Simulation summary

Within r²SCAN+rVV10, the band of the rock of CH3 bonded to N (mixed with the antisymmetric deformation of CH3 bonded to N; the highest in wavenumber of 3 such; 3 modes per cell) at the reacting site after the step La-O-H* + Hf(NMe2)4 → La-O-Hf(NMe2)3* + HNMe2 (earlier: LaCp3 binds at O-H and loses Cp as CpH, then H2O replaces the grafted group's Cp with OH, releasing CpH (twice)) on hydroxylated α-cristobalite SiO2(101) (single silanols, 4.9 OH/nm²) (computational cell 1.6 nm² in area) (remark: not checked against measurements; other bonds also changed, which the equation doesn't show; the product may have lower forms) is found to have an infrared intensity (per cell, field normal to the surface) of 6.6 km/mol. Within PBEsol, the band of the symmetric C-H stretch of CH3 bonded to C (2 modes per cell) at the reacting site before the step O-AlMe(OiPr)* + H2O → O-Al(OH)(OiPr)* + CH4 (earlier: AlMe2(OiPr) monomer binds at O-H and loses Me as CH4) on amorphous InGaZnO4 with 6.9 OH per nm² (1.2 nm² cell) (remark: not checked against measurements; one small patch, and a learned potential made the glass) is found to have an infrared intensity (per cell, field normal to the surface) of 3.6 km/mol.